Q: What does r2SCAN, with a whole hole give for ScMoC2 (P63/mmc) (element: C, hole: whole)?
A: The first inflection of the C K edge with a whole hole is 281.4 eV, the first peak of the C K edge with a whole hole is 281.8 eV, the cross-section at the first peak of the C K edge with a whole hole is 0.505 Mb and the tallest peak of the C K edge with a whole hole is 286.0 eV.

Q: What does r2SCAN, with a whole hole give for dry ice (carbon dioxide) (element: C, hole: whole)?
A: The first inflection of the C K edge with a whole hole is 289.6 eV, the first peak of the C K edge with a whole hole is 290.0 eV, the cross-section at the first peak of the C K edge with a whole hole is 19.513 Mb and the tallest peak of the C K edge with a whole hole is 290.0 eV.